First-principles data

crystal	symmetry	system	experiment	theory	result
Ta8Sn	P-3m1	-	-	r²SCAN	D_calc 15.77 g/cc; crystal binding energy relative to isolated atoms 7.43 eV/atom; density of states at the Fermi level 0.997 per eV per atom
LaAlAs₂	P2₁/c	-	-	r²SCAN+rVV10	ΔHf -1.08 eV/atom
CrFeAs₂	Pnnm	-	-	r²SCAN	ΔHf -0.21 eV/atom
WCo₄Pd₅	Cmmm	-	-	r²SCAN	modulus of rigidity (G) 71 GPa; elastic modulus 191 GPa
V₉Mn₁₂InGa₂	I4/mmm	double counting: fixed, bands: pbesol, kelvin: 600	-	PBEsol+DMFT at 600 K with a fixed double counting	relative DMFT spectral weight of the magnetic ions at the poorer gap edge (taken as 0 for no gap or a gap set by a wide band) 0.00 %
TiBN₂	C2	-	-	r²SCAN	net magnetic moment μ 0.00 μB per atom
Ni₁₂Al₁₁Si	P4/mmm	-	-	r²SCAN	D_calc 6.11 g/cc; decomposition energy (negative if stable) 2 meV atom⁻¹; crystal binding energy relative to isolated atoms 4.83 eV/atom; density of states at the Fermi level 0.35 per eV per atom
rhombohedral B₄C	-	-	density = 2.51 g/cm³ (over 99% pure)	SCAN	D_calc 2.51 g/cc
Rb2CaMn4P4	I4/mmm	-	-	r²SCAN+rVV10	maximum atomic magnetic moment μ_max 3.65 μ_B; spontaneous magnetization 0.00 T; energetic preference for ferromagnetism over the lowest-lying alternative ordering -412 meV per magnetic atom
CaMn₃O₄	Pmn2₁	-	-	r²SCAN	net magnetic moment μ 0.00 μB per atom
Co₂GeS₄	I4̄	-	-	r²SCAN	ΔHf -0.45 eV/atom
CuGe₂Sb₂	P3	-	-	r²SCAN+rVV10	V/N 23.9 Å³/atom